Crystal	Case	Functional	Remark	Result
amorphous SiO2 with 4.1 OH per nm²	reaction O-H* + MoCl5 → O-MoCl4* + HCl at a full inhibitor layer of butylphosphonic acid (bound by BuPO3H2 + OH* → PC4H10O3* + H2O; 3.4 per nm²), 1.45 nm² cell, gas at 10 Pa	transition-state theory on HSE06-D3(BJ)//r2SCAN+rVV10	not checked against measurements; a higher saddle may lie on the way; from a constrained structure, not a true saddle; one patch of a glass that a learned potential made; the slab has a lower form; with estimated vibrations	log10 of the net rate per site in s⁻¹, ignoring competing reactions (250 °C) -23.6; log10 of the net rate per site in s⁻¹, ignoring competing reactions (400 °C) -18.5; log10 of the net rate per site in s⁻¹, ignoring competing reactions (550 °C) -15.2
clean Ru(0001)	reaction MoCl5 → MoCl4* + Cl* at a full inhibitor layer of ethanol (bound by EtOH → C2H5O* + ½ H2; 5.7 per nm²), less one molecule per cell,, cell footprint 1.57 nm², gas pressure set to 10 Pa	transition-state theory on rev-vdW-DF2//r2SCAN+rVV10	not checked against measurements; an unconfirmed saddle; the inhibitors move aside, over an unknown barrier; the product can fall back, so it assumes a further step that takes 1 s; with estimated vibrations	log10 of the net rate per site in s⁻¹, ignoring competing reactions (250 °C) -5.0; log10 of the net rate per site in s⁻¹, ignoring competing reactions (400 °C) -3.8; log10 of the net rate per site in s⁻¹, ignoring competing reactions (550 °C) -3.0
clean W(110)	reaction HfCp2Cl2 → Hf(C5H5)2Cl* + Cl* (HfCp2Cl2 = dichlorobis(cyclopentadienyl)hafnium) at a full inhibitor layer of (dimethylamino)trimethylsilane (bound by SiMe3(NMe2) → SiC5H14N* + ½ H2; 2.0 per nm²), less one molecule per cell,, cell footprint 1.48 nm², gas pressure set to 10 Pa	transition-state theory on optB88-vdW//r2SCAN+rVV10	not checked against measurements; the product can fall back, so it assumes a further step that takes 1 s; with estimated vibrations	log10 of the net rate per site in s⁻¹, ignoring competing reactions (150 °C) 4.1; log10 of the net rate per site in s⁻¹, ignoring competing reactions (250 °C) 2.2; log10 of the net rate per site in s⁻¹, ignoring competing reactions (350 °C) -0.5
amorphous Si3N4 with 4.3 NH2 and 4.3 NH per nm²	reaction N-H* + MoO2Cl2 → N-MoO2Cl* + HCl at a full inhibitor layer of HCOOH (bound by HCOOH + NH2* → CHO2* + NH3; 4.3 per nm²), 1.16 nm² cell, gas at 10 Pa	transition-state theory on r2SCAN+rVV10	not checked against measurements; an unconfirmed saddle; its edge-sharing tetrahedra may be unusually reactive; one patch of a glass that a learned potential made; the separated products may be too high; the slab has a lower form; with estimated vibrations	log10 of the net rate per site in s⁻¹, ignoring competing reactions (250 °C) -2.7; log10 of the net rate per site in s⁻¹, ignoring competing reactions (400 °C) -2.1; log10 of the net rate per site in s⁻¹, ignoring competing reactions (550 °C) -1.7
a-Al2O3 slab with 7.2 surface OH per nm²	reaction O-H* + AlMe2(OiPr) → O-AlMe2* + iPrOH (AlMe2(OiPr) = isopropoxodimethylaluminium) at a full inhibitor layer of acetic acid (bound by AcOH + OH* → C2H3O2* + H2O; 5.4 per nm²), cell footprint 1.11 nm², gas pressure set to 10 Pa	transition-state theory on optB88-vdW//r2SCAN+rVV10	not checked against measurements; one patch of a glass that a learned potential made; the reference layer relaxed to a lower form; the slab has a lower form; with estimated vibrations	log10 of the net rate per site in s⁻¹, ignoring competing reactions (150 °C) -18.2; log10 of the net rate per site in s⁻¹, ignoring competing reactions (250 °C) -15.8; log10 of the net rate per site in s⁻¹, ignoring competing reactions (350 °C) -14.2
a-HfO2 slab with 6.7 surface OH per nm²	reaction O-H* + HfCl4 → O-HfCl3* + HCl at a full inhibitor layer of aniline (bound by aniline + OH* → C6H6N* + H2O; 4.2 per nm²), less one molecule per cell,, cell footprint 1.19 nm², gas pressure set to 10 Pa	transition-state theory on r2SCAN+rVV10	not checked against measurements; from a constrained structure, not a true saddle; one patch of a glass that a learned potential made; the top may be a constrained point on the way into the layer; with estimated vibrations	log10 of the net rate per site in s⁻¹, ignoring competing reactions (150 °C) 2.7; log10 of the net rate per site in s⁻¹, ignoring competing reactions (250 °C) 1.9; log10 of the net rate per site in s⁻¹, ignoring competing reactions (350 °C) 1.4
amorphous TiO2 (4.1 OH per nm²) with Ru(tmm)(CO)3 chemisorbed as O-Ru(CO)3(tmm·H)* via H transfer from O-H* to the tmm ligand	reaction Ru(CO)3(tmm·H)* + H2 → RuH(CO)3(tmm·H)* + H* (with that H on an atom that held the fragment, and then RuC7H8O3 leaves to the gas), cell footprint 1.46 nm², gas pressure set to 10 Pa	transition-state theory on HSE06-D3(BJ)//r2SCAN+rVV10	not checked against measurements; a lower path may exist; an upper limit; one patch of a glass that a learned potential made	log10 of the net rate per site in s⁻¹, ignoring competing reactions (150 °C) -10.5; log10 of the net rate per site in s⁻¹, ignoring competing reactions (250 °C) -7.9; log10 of the net rate per site in s⁻¹, ignoring competing reactions (350 °C) -6.1; log10 of the net rate per site in s⁻¹, ignoring competing reactions (450 °C) -4.7
bare Mo(110)	reaction [O]* + MoCl5 → Cl* + [O]MoCl4* at a full inhibitor layer of pivalic acid (bound by tBuCOOH → C5H9O* + O* + ½ H2; 2.6 per nm²), 1.54 nm² cell, gas at 10 Pa	transition-state theory on rev-vdW-DF2//r2SCAN+rVV10	not checked against measurements; from a constrained structure, not a true saddle; other bonds change too; the adsorbed precursor is ionized, so this holds only at about one per cell; the product can fall back, so it assumes a further step that takes 1 s; the rate leaves out the wait in a deeper state, so may be far too fast; the top may be a constrained point on the way into the layer; with estimated vibrations	log10 of the net rate per site in s⁻¹, ignoring competing reactions (250 °C) -3.3; log10 of the net rate per site in s⁻¹, ignoring competing reactions (400 °C) -5.8; log10 of the net rate per site in s⁻¹, ignoring competing reactions (550 °C) -7.3
clean Cu(111)	reaction Hf(NMe2)4 → Hf(NMe2)3* + NMe2* (Hf(NMe2)4 = tetrakis(dimethylamido)hafnium) at a full inhibitor layer of 1-hexyne (bound by BuCCH → C6H9* + ½ H2; 6.1 per nm²), cell footprint 1.48 nm², gas pressure set to 10 Pa	transition-state theory on rev-vdW-DF2//r2SCAN+rVV10	not checked against measurements; a surface atom is drawn up, over an unknown barrier; from a constrained structure, not a true saddle; its electronic state is in doubt; the final products' energy is unknown; with estimated vibrations	log10 of the net rate per site in s⁻¹, ignoring competing reactions (150 °C) -49.6; log10 of the net rate per site in s⁻¹, ignoring competing reactions (250 °C) -41.2; log10 of the net rate per site in s⁻¹, ignoring competing reactions (350 °C) -35.4
hydroxylated m-ZrO2(-111), bridging OH coverage 4.5 nm⁻²	reaction [C5H7O2]* + Hf(NMe2)4 → NMe2* + [C5H7O2]Hf(NMe2)3* (Hf(NMe2)4 = tetrakis(dimethylamido)hafnium) at a full inhibitor layer of acetylacetone (enol) (bound by Hacac + OH* → C5H7O2* + H2O; 3.0 per nm²), cell footprint 1.33 nm², gas pressure set to 10 Pa	transition-state theory on HSE06-D3(BJ)//r2SCAN+rVV10	not checked against measurements; from a constrained structure, not a true saddle; the final products' energy is unknown; with estimated vibrations	log10 of the net rate per site in s⁻¹, ignoring competing reactions (150 °C) -51.1; log10 of the net rate per site in s⁻¹, ignoring competing reactions (250 °C) -42.9; log10 of the net rate per site in s⁻¹, ignoring competing reactions (350 °C) -37.3
a-Ta2O5 slab with 4.7 surface OH per nm²	reaction O-H* + MoCl5 → O-MoCl4* + HCl at a full inhibitor layer of aniline (bound by aniline + OH* → C6H6N* + H2O; 3.9 per nm²), less one molecule per cell,, cell footprint 1.27 nm², gas pressure set to 10 Pa	transition-state theory on HSE06-D3(BJ)//r2SCAN+rVV10	not checked against measurements; one patch of a glass that a learned potential made; the adsorbed precursor is ionized, so this holds only at about one per cell; the slab has a lower form; with estimated vibrations	log10 of the net rate per site in s⁻¹, ignoring competing reactions (250 °C) 4.1; log10 of the net rate per site in s⁻¹, ignoring competing reactions (400 °C) 3.7; log10 of the net rate per site in s⁻¹, ignoring competing reactions (550 °C) 3.1
amorphous InGaZnO4 with 6.9 OH per nm²	reaction O-H* + Ru(EtCp)2 → O-Ru(EtCp)* + EtCpH (Ru(EtCp)2 = bis(ethylcyclopentadienyl)ruthenium) at a full inhibitor layer of butanethiol (bound by BuSH + OH* → C4H9S* + H2O; 5.2 per nm²), 1.16 nm² cell, gas at 10 Pa	transition-state theory on HSE06-D3(BJ)//r2SCAN+rVV10	not checked against measurements; from a constrained structure, not a true saddle; one patch of a glass that a learned potential made; the final products' energy is unknown; the slab has a lower form; with estimated vibrations	log10 of the net rate per site in s⁻¹, ignoring competing reactions (150 °C) -73.7; log10 of the net rate per site in s⁻¹, ignoring competing reactions (250 °C) -59.9; log10 of the net rate per site in s⁻¹, ignoring competing reactions (350 °C) -50.6
bare TiN(100)	reaction Et2S → C4H9S* + H* (by C-H scission, with the H going to the surface's N; Et2S = diethyl sulfide), 1.16 nm² cell, gas at 10 Pa	transition-state theory on optB88-vdW//r2SCAN+rVV10	r2SCAN+rVV10 missed its lab check on sticking probabilities; the product can fall back, so it assumes a further step that takes 1 s; with estimated vibrations	log10 of the net rate per site in s⁻¹, ignoring competing reactions (150 °C) -13.8; log10 of the net rate per site in s⁻¹, ignoring competing reactions (250 °C) -13.5; log10 of the net rate per site in s⁻¹, ignoring competing reactions (350 °C) -13.3; log10 of the net rate per site in s⁻¹, ignoring competing reactions (450 °C) -13.2
bare Co(0001)	reaction Hf(NMe2)4 → C8H23HfN4* + H* (by C-H scission; Hf(NMe2)4 = tetrakis(dimethylamido)hafnium) at a full inhibitor layer of acetic acid (bound by AcOH → C2H3O2* + ½ H2; 6.8 per nm²), less one molecule per cell,, 1.47 nm² cell, gas at 10 Pa	transition-state theory on rev-vdW-DF2//r2SCAN+rVV10	not checked against measurements; a product has no bond to the surface, and might desorb; an unconfirmed saddle; assumes that the H is carried off; with estimated vibrations	log10 of the net rate per site in s⁻¹, ignoring competing reactions (150 °C) -16.6; log10 of the net rate per site in s⁻¹, ignoring competing reactions (250 °C) -14.4; log10 of the net rate per site in s⁻¹, ignoring competing reactions (350 °C) -13.0